PBE+D3(BJ) gives ZrSnSe4 (P2/m) (-3% equibiaxial strain in (100) ∥ hexagonal {0001}) a lattice constant a of 6.132 Å, a lattice constant b of 3.657 Å and a lattice constant c of 6.509 Å.

PET-OMAD-S (machine-learned potential) predicts that B4AlSb2As3 (Imm2) has a formation energy of 0.2 eV per atom.

GGA-PBE gives Cd replacing Ga (Cd_Ga) in Cu2InGaSe4 (I-4) (substitution level 1/4) a substitution energy of 0.5 eV.

r²SCAN predicts that YScInN3 (P3m1) has a bulk modulus of 186 GPa.